Calculated properties

| compound | space group | case | functional | volume per atom [Å³/atom] |
|---|---|---|---|---|
| Ru₂Co₃Si₁₀ | R3̄m, No. 166 | at 10 GPa | AM05 | 12.8 |
| LuOs₂Ge₂ | I4/mmm, No. 139 | - | MACE-MPA-0 (machine-learned potential) | 17.7 |
| RuAg₇ | I4/mmm, No. 139 | - | HISS | 17.5 |
| LaCuZnGe₂ | I4̄m2, No. 119 | - | r²SCAN+SOC | 18.8 |
| CrHfF₆ | I4/mmm, No. 139 | spins alternating (001) planes | PBEsol | 16.9 |
| SrLu₂HfO₆ | R3̄, No. 148 | +1% biaxial strain in the (0001) plane | r2SCAN | 15.1 |
| As2S2Se | R-3m | +0.75% biaxial strain in the (0001) plane | HSE06+D3 | 21.3 |
| Ta₃TiO₈ | I4̄2m, No. 121 | - | PBEsol | 10.3 |